DFT results

CH3CHO adsorbed on Ru(10-15) was studied in r²SCAN+rVV10//rev-vdW-DF2 (remark: the same calculation in rev-vdW-DF2 missed its lab check), where its adsorption energy, with more negative values meaning stronger binding equals -2.07 eV and its ΔE_form with CH4, H2O and H2 gases as the energy reference equals 0.80 eV.
SiMe3(NHSiMe3) adsorbed on amorphous Al2O3 with 7.2 F per nm² (coverage 0.45 per nm², intact) was studied in RPBE-D3//r²SCAN+rVV10 (remark: not checked against measurements; one small patch, and a learned potential made the glass; the surface is metastable, as it has a lower form; a bond of the surface opens), where its E_ad (negative values indicate attraction to the surface) equals -1.80 eV.
Within optB88-vdW//rev-vdW-DF2, CO2 adsorbed on the CO-precovered Si-terminated CoSi2(111) surface (3.6 CO/nm²) (1.12 nm² cell) (remark: the same calculation in rev-vdW-DF2 missed its lab check on clean surfaces) is found to have an adsorption energy, with more negative values meaning stronger binding of -0.81 eV and an adsorption energy relative to that on the clean surface (positive = destabilized) of -0.18 eV.
Within ωB97M-V//r²SCAN+rVV10, HCl adsorbed on hydroxylated monoclinic ZrO2(001), with 7.5 bridging OH per nm² (coverage 0.93 per nm², intact) (remark: not checked against measurements; at best metastable, as a reacted form is lower in r2SCAN+rVV10) is found to have an E_ad (negative values indicate attraction to the surface) of -0.35 eV.
TiI4 on Si-terminated C54-TiSi2(111) was studied in optB88-vdW//rev-vdW-DF2 (remark: the same calculation in rev-vdW-DF2 missed its lab check; some starts fell apart, so it may be short-lived), where its adsorption energy, with more negative values meaning stronger binding equals -1.44 eV and its formation energy relative to Ti(s), HI(g) and H2(g) equals -6.18 eV.
GaEt3 adsorbed on Si(111), with one CH3 on each top Si atom (coverage 0.87 per nm², intact) was studied in r²SCAN+rVV10 (remark: not checked against measurements), where its E_ad (negative values indicate attraction to the surface) equals -0.59 eV.
dicobalt hexacarbonyl tert-butylacetylene adsorbed on fluorinated β-Ga2O3(010), with 2.9 terminal F and 8.7 bridging F per nm² (coverage 0.73 per nm², intact) was studied in r²SCAN+rVV10 in VASP (remark: not checked against measurements; the surface is metastable, as it has a lower form), where its E_ad (negative values indicate attraction to the surface) equals -1.54 eV.
Within RPA+rSE@PBEsol//r²SCAN+rVV10, NH3 on α-cristobalite SiO2(101) with 4.9 Si-H/nm² (coverage 0.61 per nm², intact) (remark: not checked against measurements) is found to have an E_ad (negative values indicate attraction to the surface) of -0.23 eV.
Within optB88-vdW//rev-vdW-DF2, SiH4 adsorbed on Si-terminated tetragonal MoSi2(112) precovered with 4.0 N(CH3)2 per nm² (1.24 nm² cell) (remark: the same calculation in rev-vdW-DF2 missed its lab check on clean surfaces) is found to have an adsorption energy, with more negative values meaning stronger binding of -0.32 eV and an adsorption energy relative to that on the clean surface (positive = destabilized) of -0.05 eV.
HBr adsorbate on NH2/NH-terminated β-Si3N4(0001) (6.0 NH2 nm⁻², 6.0 NH nm⁻²) (coverage 0.67 per nm², intact) was studied in HSE06-D3//r²SCAN+rVV10 (remark: not checked against measurements; at best metastable, as a reacted form is lower in r2SCAN+rVV10), where its E_ad (negative values indicate attraction to the surface) equals -0.23 eV.
GaMe3 adsorbed on bare GaAs(110) (coverage 0.74 per nm², intact) was studied in ωB97M-V//r²SCAN+rVV10 (remark: the same calculation in r2SCAN+rVV10 missed its lab check; at best metastable, as a reacted form is lower in r2SCAN+rVV10), where its E_ad (negative values indicate attraction to the surface) equals -0.96 eV.
Within rev-vdW-DF2//r²SCAN+rVV10, fluorinated wz-ZnO(10-10) (11.9 F/nm²) with adsorbed H2S (coverage 0.75 per nm², intact) (remark: not checked against measurements; the surface is metastable, as it has a lower form; a bond of the surface opens) is found to have an E_ad (negative values indicate attraction to the surface) of -0.83 eV.